| Crystal | System | Functional | Remark | Result |
|---|---|---|---|---|
| amorphous In-Ga-O with In:Ga = 1:5 | Ga atom (bonded to 4 O; 2.33 Å from the defect) at interstitial H (charge +1; as a hydroxyl; nearest metals Ga at 2.3 Å, Ga at 2.5 Å, Ga at 2.6 Å, Ga at 2.7 Å and Ga at 2.9 Å) | r²SCAN | such values missed their lab check; a learned potential made the glass | gallium-71 quadrupolar coupling C_Q 20.5 MHz; asymmetry η_Q of the quadrupole coupling tensor 0.27 |
| a-Ga2O3 | Ga atom (bonded to 4 O; 2.32 Å from the defect) at interstitial H (charge -1; as H on metal; nearest metals Ga at 1.6 Å, Ga at 2.3 Å, Ga at 3.0 Å, Ga at 3.1 Å and Ga at 3.2 Å) | HSE06 on r2SCAN geometries | such values missed their lab check; a learned potential made the glass; usually not the lowest form at this charge | gallium-71 quadrupolar coupling C_Q -18.8 MHz |
| amorphous Ga-Zn-O with Ga:Zn = 2:1 | Ga atom (bonded to 4 O; 1.72 Å from the defect) at an O vacancy with two H 3.4 and 5.8 Å away (charge +2; as one H on metal and a hydroxyl; the missing O was bonded to 2 Ga and 1 Zn; the metals nearest to the vacant site are Ga at 1.7 Å, Ga at 2.0 Å, Zn at 2.2 Å, Ga at 3.3 Å and Zn at 3.4 Å) | r²SCAN | such values missed their lab check; a learned potential made the glass; includes a lasting rearrangement of the glass | gallium-71 quadrupolar coupling C_Q -20.2 MHz; asymmetry η_Q of the quadrupole coupling tensor 0.88 |
| amorphous indium gallium zinc oxide with an atomic ratio of In:Ga:Zn = 1:4:1 | Ga atom (bonded to 4 O; 2.77 Å from the defect) at an O vacancy with one H 2.0 Å away (charge -1; as H on metal; the missing O was bonded to 1 In and 2 Ga; the metals nearest to the vacant site are Ga at 1.5 Å, In at 1.6 Å, Ga at 2.3 Å, Ga at 3.3 Å and Zn at 3.6 Å) | r²SCAN | such values missed their lab check; a learned potential made the glass; metals trap two of the electrons, and in HSE06 such forms are almost never as stable as charge +1 | gallium-71 quadrupolar coupling C_Q 16.1 MHz; asymmetry η_Q of the quadrupole coupling tensor 0.66 |